Simulation summary

At the HLE17 level, Nb replacing Te (6-fold site) in Te4O9 in R-3, rhombohedral (1 out of 8) shows a calculated widest gap in the density of states around E_F of 2.545 eV and a calculated gap between the highest occupied and lowest unoccupied levels of 0.000 eV.